Brittle cleavage along a (001) sheet of Cu solutes occupying Mo lattice sites in MoSi2 [I4/mmm] (C11b structure, 2.44 Cu per nm² or 1 per 4 primitive cells of the plane, charge-neutral cell, cleaved between atomic planes 1.33 Å apart, Si-terminated on both sides) was studied in r²SCAN+rVV10 on r²SCAN geometries (remark: not checked against measurements), where its change in work of separation per Cu solute atom vs. the undoped crystal, without surface relaxation equals -2.12 eV, its maximum traction under rigid separation (estimated at the r2SCAN peak-traction opening) equals 31.8 GPa and its relative shift of the maximum traction from the pure-crystal value, estimated at the opening of maximum traction in r2SCAN equals -12.4 %.